According to r²SCAN+U, Ce2NaKBr8 (P2/m) has a conduction-band density-of-states effective mass of 22 mₑ, an effective density of states at the conduction band edge at 300 K of 2.5e+21 per cm³, an energy separation to the next conduction band of the same spin of 0.01 eV, a m*_DOS,h of 30 mₑ, an effective density of states in the valence band at 300 K of 4.2e+21 per cm³ and a separation of the two highest valence bands in the VBM spin channel of 1.12 eV.

According to r²SCAN, Rb2HgF5 (C2/c) has a conduction-band density-of-states effective mass of 18 mₑ, an effective density of states at the conduction band edge at 300 K of 2e+21 per cm³, an energy separation to the next conduction band of the same spin of 0.00 eV, an effective mass (holes) of 2.2 mₑ, a m*_DOS,h of 7.6 mₑ and an effective density of states in the valence band at 300 K of 5.3e+20 per cm³.

According to r²SCAN+U, WMn3O6 (R3) has a conduction-band density-of-states effective mass of 2.4 mₑ, an effective density of states at the conduction band edge at 300 K of 9.5e+19 per cm³, an energy separation to the next conduction band of the same spin of 0.29 eV, a separation between the spin-up and spin-down conduction band minima of 0.14 eV, an effective mass (holes) of 3.9 mₑ and a m*_DOS,h of 8.2 mₑ.

At the r²SCAN level, ZrCu2F8 (I222) shows a conduction-band density-of-states effective mass of 30 mₑ, an effective density of states at the conduction band edge at 300 K of 4.2e+21 per cm³, an energy separation to the next conduction band of the same spin of 0.00 eV, an effective mass (holes) of 24 mₑ, a m*_DOS,h of 15 mₑ and an effective density of states in the valence band at 300 K of 1.5e+21 per cm³.

At the r²SCAN level, GaMgCsF6 (Imma) shows a conduction-band density-of-states effective mass of 0.54 mₑ, an effective density of states at the conduction band edge at 300 K of 1e+19 per cm³, a gap to the next-higher conduction band of 2.59 eV, an effective mass (holes) of 9.4 mₑ, a m*_DOS,h of 13 mₑ and an effective density of states in the valence band at 300 K of 1.2e+21 per cm³.

At the r²SCAN level, VRaS3 (Cmc2_1) shows a conduction-band density-of-states effective mass of 5.5 mₑ, an effective density of states at the conduction band edge at 300 K of 3.3e+20 per cm³, an energy separation to the next conduction band of the same spin of 0.00 eV, a separation between the spin-up and spin-down conduction band minima of 0.13 eV, an effective mass (holes) of 4.4 mₑ and a m*_DOS,h of 4.4 mₑ.

According to r²SCAN, K3Al4(PO4)2F9 (P21/m) has a conduction-band density-of-states effective mass of 0.53 mₑ, an effective density of states at the conduction band edge at 300 K of 9.8e+18 per cm³, a gap to the next-higher conduction band of 0.65 eV, an effective mass (holes) of 34 mₑ, a m*_DOS,h of 21 mₑ and an effective density of states in the valence band at 300 K of 2.4e+21 per cm³.

At the r²SCAN+rVV10 level, NpHgK2Cl6 (R3) shows a conduction-band density-of-states effective mass of 16 mₑ, an effective density of states at the conduction band edge at 300 K of 1.7e+21 per cm³, an energy separation to the next conduction band of the same spin of 0.01 eV, a separation between the spin-up and spin-down conduction band minima of 0.47 eV, an effective mass (holes) of 4.9 mₑ and a m*_DOS,h of 3.5 mₑ.

At the r²SCAN+rVV10 level, ordered Sb2Se2.625S0.375 (P-1) shows a conduction-band density-of-states effective mass of 1.3 mₑ, an effective density of states at the conduction band edge at 300 K of 3.8e+19 per cm³, a gap to the next-higher conduction band of 0.00 eV, an effective mass (holes) of 1.2 mₑ, a m*_DOS,h of 2.3 mₑ and an effective density of states in the valence band at 300 K of 8.7e+19 per cm³.

At the r²SCAN level, BeZn2MgO4 (I-42m) shows a conduction-band density-of-states effective mass of 0.33 mₑ, an effective density of states at the conduction band edge at 300 K of 4.7e+18 per cm³, a gap to the next-higher conduction band of 3.61 eV, an effective mass (holes) of 2.1 mₑ, a m*_DOS,h of 3.5 mₑ and an effective density of states in the valence band at 300 K of 1.6e+20 per cm³.

At the r²SCAN+rVV10 level, BSe2 (P21/c) shows a conduction-band density-of-states effective mass of 5.5 mₑ, an effective density of states at the conduction band edge at 300 K of 3.2e+20 per cm³, a gap to the next-higher conduction band of 0.00 eV, an effective mass (holes) of 2.7 mₑ, a m*_DOS,h of 3.6 mₑ and an effective density of states in the valence band at 300 K of 1.7e+20 per cm³.

According to r²SCAN, cryolite-type Na3CuF6 (P21/c) has a conduction-band density-of-states effective mass of 12 mₑ, an effective density of states at the conduction band edge at 300 K of 1e+21 per cm³, an energy separation to the next conduction band of the same spin of 0.00 eV, a separation between the spin-up and spin-down conduction band minima of 4.98 eV, a m*_DOS,h of 27 mₑ and an effective density of states in the valence band at 300 K of 3.5e+21 per cm³.

At the r²SCAN+rVV10 level, K2Se5S4 (P1) shows a conduction-band density-of-states effective mass of 2.0 mₑ, an effective density of states at the conduction band edge at 300 K of 7.1e+19 per cm³, a gap to the next-higher conduction band of 0.08 eV, an effective mass (holes) of 4.6 mₑ, a m*_DOS,h of 6.6 mₑ and an effective density of states in the valence band at 300 K of 4.3e+20 per cm³.

At the r²SCAN+rVV10 level, uranium(IV) phosphite (U(HPO3)2) (P-3m1) shows a conduction-band density-of-states effective mass of 12 mₑ, an effective density of states at the conduction band edge at 300 K of 1.1e+21 per cm³, an energy separation to the next conduction band of the same spin of 0.05 eV, an effective mass (holes) of 39 mₑ, a m*_DOS,h of 16 mₑ and an effective density of states in the valence band at 300 K of 1.7e+21 per cm³.

At the r²SCAN+rVV10 level, C4H6N4 (C2/c) shows a conduction-band density-of-states effective mass of 5.8 mₑ, an effective density of states at the conduction band edge at 300 K of 3.5e+20 per cm³, a gap to the next-higher conduction band of 0.00 eV, an effective mass (holes) of 4.2 mₑ, a m*_DOS,h of 5.1 mₑ and an effective density of states in the valence band at 300 K of 2.9e+20 per cm³.

According to r²SCAN, Ca2CdN2 (I4/mmm) has a conduction-band density-of-states effective mass of 3.9 mₑ, an effective density of states at the conduction band edge at 300 K of 2e+20 per cm³, a gap to the next-higher conduction band of 3.02 eV, an effective mass (holes) of 1.0 mₑ, a m*_DOS,h of 2.0 mₑ and an effective density of states in the valence band at 300 K of 7.3e+19 per cm³.

At the r²SCAN level, hilgardite-3A (Ca2B5O9Cl·H2O) (P1) shows a conduction-band density-of-states effective mass of 0.59 mₑ, an effective density of states at the conduction band edge at 300 K of 1.1e+19 per cm³, a gap to the next-higher conduction band of 0.24 eV, an effective mass (holes) of 17 mₑ, a m*_DOS,h of 10 mₑ and an effective density of states in the valence band at 300 K of 8e+20 per cm³.

At the r²SCAN level, magnesium pyrovanadate (Mg2V2O7) (C2/m) shows a conduction-band density-of-states effective mass of 8.9 mₑ, an effective density of states at the conduction band edge at 300 K of 6.7e+20 per cm³, a gap to the next-higher conduction band of 0.02 eV, an effective mass (holes) of 2.8 mₑ, a m*_DOS,h of 3.5 mₑ and an effective density of states in the valence band at 300 K of 1.6e+20 per cm³.

According to r²SCAN, GdAgP4O12 (P21/c) has a conduction-band density-of-states effective mass of 47 mₑ, an effective density of states at the conduction band edge at 300 K of 8.2e+21 per cm³, an energy separation to the next conduction band of the same spin of 0.00 eV, a separation between the spin-up and spin-down conduction band minima of 0.35 eV, an effective mass (holes) of 47 mₑ and a m*_DOS,h of 19 mₑ.

At the r²SCAN+rVV10 level, MgCs2Po2 (Ibam) shows a conduction-band density-of-states effective mass of 0.21 mₑ, an effective density of states at the conduction band edge at 300 K of 2.4e+18 per cm³, a gap to the next-higher conduction band of 1.16 eV, an effective mass (holes) of 1.3 mₑ, a m*_DOS,h of 1.3 mₑ and an effective density of states in the valence band at 300 K of 3.7e+19 per cm³.

According to r²SCAN, AuSbF6 (Fm-3m) has a conduction-band density-of-states effective mass of 0.51 mₑ, an effective density of states at the conduction band edge at 300 K of 9.1e+18 per cm³, a gap to the next-higher conduction band of 4.69 eV, an effective mass (holes) of 3.0 mₑ, a m*_DOS,h of 13 mₑ and an effective density of states in the valence band at 300 K of 1.2e+21 per cm³.

At the r²SCAN+U level, Mo2NbO6 (P4_2nm) shows a conduction-band density-of-states effective mass of 2.8 mₑ, an effective density of states at the conduction band edge at 300 K of 1.1e+20 per cm³, an energy separation to the next conduction band of the same spin of 0.64 eV, an effective mass (holes) of 2.7 mₑ, a m*_DOS,h of 6.0 mₑ and an effective density of states in the valence band at 300 K of 3.7e+20 per cm³.

According to r²SCAN, AlAgSeS (Cc) has a conduction-band density-of-states effective mass of 0.21 mₑ, an effective density of states at the conduction band edge at 300 K of 2.3e+18 per cm³, a gap to the next-higher conduction band of 0.81 eV, an effective mass (holes) of 1.5 mₑ, a m*_DOS,h of 2.4 mₑ and an effective density of states in the valence band at 300 K of 9.2e+19 per cm³.

According to r²SCAN+rVV10, Mg2LiK3Cl8 (P-3m1) has a conduction-band density-of-states effective mass of 0.46 mₑ, an effective density of states at the conduction band edge at 300 K of 7.7e+18 per cm³, a gap to the next-higher conduction band of 1.84 eV, an effective mass (holes) of 2.8 mₑ, a m*_DOS,h of 4.7 mₑ and an effective density of states in the valence band at 300 K of 2.5e+20 per cm³.